First-principles data

| Formula | Theory | Remark | ΔE_form (ref. H₂O(g), CH₄(g), HF(g), H₂(g)) [eV] |
|---|---|---|---|
| CF₃C(O)CC(CF₃)O/Ir(100) | rev-vdW-DF2 | this method missed its lab check | 8.30 |